DFT results

Task: estimate the r²SCAN with half a core hole result for an O atom (neighbours Ga at 1.85 Å (which has 5 O), Ga at 1.86 Å (4 O), Zn at 2.11 Å (5 O)) in non-crystalline InGaZnO4 (quenched structure 3, no defects, broadening of 1 eV, energy axis shifted so the ZnO peak matches experiment) (remark: such values missed their lab check; a learned potential made the glass).
Answer: O K-edge XANES onset energy at σ = 0.25 Mb 532.33 eV, center of gravity of the O K-edge absorption from 528 to 548 eV 538.79 eV, X-ray absorption peak energy Ep (O K edge, 1st of 2 peaks) 534.7 eV and energy of the 2nd of 2 peaks in the O K-edge XANES 537.8 eV